1. In4AsP3 (P-43m): r2SCAN volume per atom 26.4 A^3/atom